Computed values

r2SCAN run on tetragonal Mg3La4Y(110) surface (space group P4/mmm), 5.4 Å film finished: work function = 3.24 eV
r²SCAN+SOC run on orthorhombic AgCuIn2Bi2(110) surface (space group F222), 7.2 Å film finished: work function = 4.11 eV
r2SCAN run on hexagonal ScMnGe(10-10) surface (space group P-62m), 11.3 Å film (remark: doubtful) finished: work function = 3.23 eV
r2SCAN run on cubic CaMgAgGa(110) surface (space group F-43m), 9.8 Å film finished: work function = 3.12 eV
LDA run on BaSr2Au6, (10-10) film, about 7 Å thick ({11-20} on the underlying hexagonal axes), with Cu for the outermost Au finished: work function = 3.43 eV
vdW-DF3-opt2 run on tetragonal MgSc4Ag5(101) surface (space group P4/mmm), 9.8 Å film finished: work function = 3.82 eV
PBEsol run on tetragonal LaRuIrB2(100) surface (space group I-4m2), 5.9 Å film finished: work function = 4.22 eV
HSE06 run on ZrReSe4, In substituting for Re in a sheet, 1 in 6 finished: work function = 5.69 eV
r2SCAN run on Sr2RhCuO6, (100) film, about 10 Å thick, with C for the outermost O (remark: doubtful) finished: work function = 4.87 eV
SG4 run on monoclinic PtCuAl4(001) surface (space group C2/m), 21.1 Å film finished: work function = 4.42 eV
HISS run on LaPtGe2 (space group Cmcm), (001) surface, 11.0 Å film finished: work function = 3.96 eV
LDA run on tetragonal WNi2Cu(110) surface (space group P4/mmm), 5.6 Å film finished: work function = 4.64 eV
LDA run on tetragonal Sn3AsTe2(110) surface (space group I4/mmm), 9.1 Å film finished: work function = 4.74 eV
r²SCAN+rVV10 run on Ti2CrIr (space group Fm-3m), (110) surface, 6.4 Å film finished: work function = 4.58 eV
r2SCAN run on tetragonal Fe6Co2N(101) surface (space group I4/mmm), 12.3 Å film finished: work function = 4.68 eV
MS-PBEl run on HfTi2Sb (space group Cmcm), (001) surface, 7.8 Å film finished: work function = 3.86 eV